| formula | symmetry | system | method | remark | result |
|---|---|---|---|---|---|
| Sr3IrO6 | P21/c | - | optB88-vdW | not the ground state | largest spin moment on one atom 1.476 μB |
| Ge5Si11 | P3m1 | neutral Si-site vacancy (V_Si) (site 7 of 11), calculated in a cell of 64 atoms | MN15 | doubtful: the cell, or its vacuum, may be too small for this result | calculated widest gap near the Fermi level 2.018 eV; calculated gap between filled and empty levels 2.018 eV |
| Pd7Ag5 | Pmm2 | neutral Ag-site vacancy (V_Ag) (next to 6 Ag and 6 Pd), calculated in a cell of 36 atoms | r²SCAN | - | density of states within about 0.4 eV of the Fermi level 0.818 states/eV per atom |
| Na4AgI5 | R-3m | substitutional K on the Na site (K_Na) (site 1 of 2), on 1 of 16 sublattice sites | RS-DDH | - | calculated widest gap near the Fermi level 4.590 eV; calculated gap between filled and empty levels 4.590 eV |
| HfMnO4 | P2/c | - | GGA-PBEsol | not the ground state | formation energy -2.6 eV per atom |
| VBr2I | Cmcm | substitutional Se on the Br site (Se_Br), on 1 of 16 sublattice sites | r2SCAN+D3(BJ) | doubtful: the cells may differ in a second way, such as a distortion that only some of them made, so their differences needn't come from the stated change | density of states within about 0.4 eV of the Fermi level 0.337 states/eV per atom; spin polarisation near the Fermi level 98.30 % |
| Ti3MoCo2Si3 | Amm2 | (010) facet, t_film = 21.5 Å | optPBE-vdW | - | calculated band gap 0.0 eV |
| ScHf3N2 | P-3m1 | neutral O interstitial, 36-atom cell | r²SCAN | - | density of states within about 0.4 eV of the Fermi level 0.579 states/eV per atom |